Calculated properties

Crystal & Symmetry & Method & Remark & Energy relative to the ordered P21/m structure [meV per atom] \\
\hline
BiSbTe3 & Cm & PBE+D3(BJ) & - & 0.877 \\
EuZnAlP2 & Cm & GGA-PBEsol & doubtful: it includes the strain energy of another functional's geometry & -3.105 \\
Pt2SSe3 & Pm & r2SCAN+rVV10 & doubtful: it includes the strain energy of another functional's geometry & 2.030 \\
CoNi2Al3 & P2/m & DFT-LDA & doubtful: it includes the strain energy of another functional's geometry & 2.679 \\
Zr2TiN3 & P2/m & DFT-LDA & doubtful: it includes the strain energy of another functional's geometry & 11.99 \\
CoFe & P-1 & TPSS & doubtful: it includes the strain energy of another functional's geometry & -3.123 \\
FeCoB2 & Pmc21 & MACE-MPA-0 (machine-learned potential) & - & -2.292 \\
ordered SnS1.5Se0.5 & Pm & PET-OMAD-S+D3(BJ) (machine-learned potential) & - & 0.739 \\